crystal, space group, system, functional, remark, result
ZnGa₃Al₄, "Imm2, #44", -, DFT-PBEsol, -, lowest optical phonon at the zone centre (negative if imaginary) 28.50 cm⁻¹
Mg4Sb2O, I4/mmm, on the lattice of Mg4Bi2O, MACE-MPA-0 (machine-learned potential), -, lowest optical phonon at the zone centre (negative if imaginary) 74.23 cm⁻¹
In5P4Sb, Cm, "+3% uniaxial strain along [100], other dimensions held", PET-OMAD-S+D3(BJ) (machine-learned potential), -, lowest optical phonon at the zone centre (negative if imaginary) 43.75 cm⁻¹
V₆AgNi, "Pm3̄, #200", -, DFT-PBEsol, -, lowest optical phonon at the zone centre (negative if imaginary) 121.7 cm⁻¹
YCoAl₂, "Cmcm, #63", -, PET-OMat-S (machine-learned potential), -, lowest optical phonon at the zone centre (negative if imaginary) 113.7 cm⁻¹
BeCdO₂, "I4̄2d, #122", at 12 gigapascals, r²SCAN+D3(BJ)-ATM, -, lowest optical phonon at the zone centre (negative if imaginary) 127.8 cm⁻¹; mean electronic relative permittivity 4.207; long-wavelength refractive index (mean over directions) 2.051; birefringence (extraordinary less ordinary index) -0.002
CuSiO₃, "Pmma, #51", "under uniaxial strain of +3% in the [010] direction, other dimensions fixed", rVV10, not the ground state, lowest optical phonon at the zone centre (negative if imaginary) 39.15 cm⁻¹
GaAlPSb, "Pmm2, #25", "(010) biaxial strain, ε = +3%", DFT-PBEsol, doubtful: it relaxed to a cell whose proportions differ from the given one's by over 8%, lowest optical phonon at the zone centre (negative if imaginary) 75.88 cm⁻¹; mean lattice thermal conductivity at 300 K 20.65 W/(m K); mean lattice thermal conductivity at 300 K with a single isotope of each element 21.15 W/(m K)
L12 Ni₃Co, "Pm3̄m, #221", "(001) biaxial strain, ε = +2.4%", PET-OMat-S (machine-learned potential), -, lowest optical phonon at the zone centre (negative if imaginary) 171.9 cm⁻¹
CuNbO₃, "C2/m, #12", "(001) biaxial strain, ε = +2.4%", DFT-PBEsol, -, lowest optical phonon at the zone centre (negative if imaginary) 35.11 cm⁻¹
HgTe, "F4̄3m, #216", "+2.4% (001) biaxial strain, out-of-plane dimension fixed", DFT-r2SCAN, -, lowest optical phonon at the zone centre (negative if imaginary) 87.87 cm⁻¹
Al₄N₃P, "P3m1, #156", at 12 gigapascals, DFT-HSE06, -, lowest optical phonon at the zone centre (negative if imaginary) 96.93 cm⁻¹
MoAs₂, "C2/m, #12", "+1.6% (001) biaxial strain, out-of-plane dimension fixed", DFT-PBEsol, -, lowest optical phonon at the zone centre (negative if imaginary) 133.8 cm⁻¹
VNO, "I4₁md, #109", -, optB88-vdW, -, lowest optical phonon at the zone centre (negative if imaginary) -245.6 cm⁻¹
Zr4PtCu, I422, -, MACE-MPA-0 (machine-learned potential), -, lowest optical phonon at the zone centre (negative if imaginary) 85.69 cm⁻¹
AlCl₂I, "C2/m, #12", -, DFT (LDA), -, lowest optical phonon at the zone centre (negative if imaginary) 35.55 cm⁻¹